Simulation summary

Compound  Space group  System  measured  Functional  Remark  Result
(110) cubic ZrPtSi surface  F-43m, #216  10.8 Å film  -  HSE06@PBE  doubtful: the step to a band edge, which was taken from another method's bands, may not hold here  calculated lowest direct band-gap energy E_dir 0.544 eV
Cu2InAlO4  P-3m1  (11-20) surface, 4.7 Å film  -  MACE-MPA-0 (machine-learned potential)  -  surface energy γ 0.9 J m⁻²
beta-diplatinum silicide  -  -  Pt2Si (I4/mmm): formation enthalpy -213 kJ/mol (298 K)  BLYP  doubtful: it includes the strain energy of another functional's geometry  formation energy from the elements -0.4 eV atom⁻¹
TiPtSi  Pnma  neutral Ti vacancy, 24-atom cell, from the pure elements  -  GGA-PBE  -  formation energy E_f 3.0 eV
monoclinic Ge2BiSbTe5  Cm, #8  -  -  SevenNet-l3i5 (machine-learned potential)  -  frequency of the lowest Γ-point optical mode (negative values denote imaginary frequencies) -68.43 cm^-1
InGaS2  R3m  -  -  PBE+D3(BJ)  without LO-TO splitting  ω_max(Γ) 323 cm^-1
orthorhombic Ga3AlP4  Amm2, #38  substitutional indium on the gallium site (site 2 of 2), 1 in 12  -  MACE-MPA-0 (machine-learned potential)  -  substitutional energy 0.6 eV
orthorhombic W4Ge3Si5  Amm2, #38  neutral silicon vacancy (next to 1 Ge, 4 Si and 5 W), 24-atom cell, from the pure elements  -  r²SCAN  -  formation energy E_f 2.5 eV
rhombohedral antimony triselenide  R-3m, #166  2D sheet, 3 layers  bulk Sb2Se3 (Pnma): smallest direct gap 1.22 eV  HSE  -  calculated lowest direct band-gap energy E_dir 0.384 eV
tetragonal In2TeSe  P4/mmm, #123  neutral selenium self-interstitial, 32-atom cell, from the pure elements  -  GGA-PBEsol  doubtful: it includes the strain energy of another functional's geometry  formation energy E_f 0.4 eV
ZnGeN2  R3m  neutral O interstitial, under -0.8% of biaxial strain in the (0001) plane (on the ordered crystal's own axes), 28-atom cell, from the pure elements  -  MACE-MPA-0+D3(BJ) (machine-learned potential)  -  formation energy E_f 1.0 eV
(0001) hexagonal ReFe3 surface  P63/mmc, #194  4.0 Å film  -  GGA-PBE  -  mean NN distance 2.393 angstrom; height difference between the highest and lowest nuclei in the film 1.916 angstrom; shortest interatomic distance 2.393 angstrom